First-principles data

DFT-LDA gives C32H26P2O4 (space group P-1, triclinic) (remark: doubtful) a hole mass (harmonic mean over directions) of 8.791 m_e.
rVV10 predicts that C7H6ClN3O4S2 (space group P1, triclinic) (under biaxial strain of +1% in the (001) plane) (remark: doubtful: the cell isn't fully relaxed) has a hole mass (harmonic mean over directions) of 5.057 m_e, an energy relative to the unstrained cell of 0.162 meV/atom and a mean in-plane stress, positive in tension of 0.240 GPa.